First-principles data

Formula, Symmetry, System, Theory, Result
PbSb2Te4, "R-3m, no. 166", "temperature: 600, bands: hse06, carriers: electrons, doping: 19", "AMSET without the carriers' screening of phonons (r²SCAN's bands fitted to HSE06's, with spin-orbit coupling)", "polar optical phonon (POP) fraction of intrinsic electron scattering at 600 K 93 %; polar optical phonon scattering rate of electrons in the pure crystal at 600 K 51.0 per ps; AMSET n-type conductivity at 600 K for n = 10¹⁹ cm⁻³ 302 S/cm; S (AMSET, ne = 10¹⁹ cm⁻³, T = 600 K) -168 uV/K"
SrIn2P2, P63/mmc, -, "AMSET without the carriers' screening of phonons (r²SCAN's bands fitted to HSE06's, with spin-orbit coupling)", "polar optical phonon (POP) fraction of intrinsic electron scattering at 600 K 97 %; ratio of the maximum n-type power factor along the best axis to the worst-axis power factor at the same carrier concentration (AMSET, 600 K) 25.1; (S²σ)_max along the best-performing axis (n-type, T = 600 K, AMSET) 59.9 μW/(cm K²); AMSET n-type conductivity at 600 K for n = 10¹⁹ cm⁻³ 266 S/cm; electron mobility at n = 10¹⁹ cm⁻³ and 600 K (AMSET) 166 cm²/(V s)"
MgSiAsP, "I212121, no. 24", -, "AMSET without the carriers' screening of phonons (r²SCAN's bands fitted to HSE06's, with spin-orbit coupling)", "polar optical phonon (POP) fraction of intrinsic electron scattering at 600 K 94 %; ratio of the maximum n-type power factor along the best axis to the worst-axis power factor at the same carrier concentration (AMSET, 600 K) 1.7; (S²σ)_max along the best-performing axis (n-type, T = 600 K, AMSET) 23.2 μW/(cm K²); AMSET n-type conductivity at 600 K for n = 10¹⁹ cm⁻³ 114 S/cm; electron mobility at n = 10¹⁹ cm⁻³ and 600 K (AMSET) 71 cm²/(V s)"
CaHgCd2Se4, "I-42m, no. 121", -, "AMSET without the carriers' screening of phonons (r²SCAN's bands fitted to HSE06's, with spin-orbit coupling)", "polar optical phonon (POP) fraction of intrinsic electron scattering at 600 K 97 %; ratio of the maximum n-type power factor along the best axis to the worst-axis power factor at the same carrier concentration (AMSET, 600 K) 1.0; (S²σ)_max along the best-performing axis (n-type, T = 600 K, AMSET) 2.9 μW/(cm K²); AMSET n-type conductivity at 600 K for n = 10¹⁹ cm⁻³ 82 S/cm; electron mobility at n = 10¹⁹ cm⁻³ and 600 K (AMSET) 51 cm²/(V s)"
LaSc3Se6, "P21/m, no. 11", -, "AMSET without the carriers' screening of phonons (r²SCAN's bands fitted to HSE06's, with spin-orbit coupling)", "polar optical phonon (POP) fraction of intrinsic electron scattering at 600 K 98 %; ratio of the maximum n-type power factor along the best axis to the worst-axis power factor at the same carrier concentration (AMSET, 600 K) 28.3; (S²σ)_max along the best-performing axis (n-type, T = 600 K, AMSET) 8.3 μW/(cm K²); AMSET n-type conductivity at 600 K for n = 10¹⁹ cm⁻³ 17 S/cm; electron mobility at n = 10¹⁹ cm⁻³ and 600 K (AMSET) 10 cm²/(V s)"
ordered Mg0.5Hg0.5S, "P-4m2, no. 115", -, "AMSET without the carriers' screening of phonons (r²SCAN's bands fitted to HSE06's, with spin-orbit coupling)", "polar optical phonon (POP) fraction of intrinsic electron scattering at 600 K 97 %; ratio of the maximum n-type power factor along the best axis to the worst-axis power factor at the same carrier concentration (AMSET, 600 K) 1.1; (S²σ)_max along the best-performing axis (n-type, T = 600 K, AMSET) 2.5 μW/(cm K²); AMSET n-type conductivity at 600 K for n = 10¹⁹ cm⁻³ 59 S/cm; electron mobility at n = 10¹⁹ cm⁻³ and 600 K (AMSET) 37 cm²/(V s)"
Ag2MgGeSe4, "I-4, no. 82", -, "AMSET without the carriers' screening of phonons (r²SCAN's bands fitted to HSE06's, with spin-orbit coupling)", "polar optical phonon (POP) fraction of intrinsic electron scattering at 600 K 94 %; ratio of the maximum n-type power factor along the best axis to the worst-axis power factor at the same carrier concentration (AMSET, 600 K) 1.0; (S²σ)_max along the best-performing axis (n-type, T = 600 K, AMSET) 4.6 μW/(cm K²); AMSET n-type conductivity at 600 K for n = 10¹⁹ cm⁻³ 154 S/cm; electron mobility at n = 10¹⁹ cm⁻³ and 600 K (AMSET) 96 cm²/(V s)"
Lu3Au3Sb4, "I-43d, no. 220", -, "AMSET without the carriers' screening of phonons (r²SCAN's bands fitted to HSE06's, with spin-orbit coupling)", "polar optical phonon (POP) fraction of intrinsic electron scattering at 600 K 91 %; ratio of the maximum n-type power factor along the best axis to the worst-axis power factor at the same carrier concentration (AMSET, 600 K) 1.0; (S²σ)_max along the best-performing axis (n-type, T = 600 K, AMSET) 73.7 μW/(cm K²); AMSET n-type conductivity at 600 K for n = 10¹⁹ cm⁻³ 219 S/cm; electron mobility at n = 10¹⁹ cm⁻³ and 600 K (AMSET) 136 cm²/(V s)"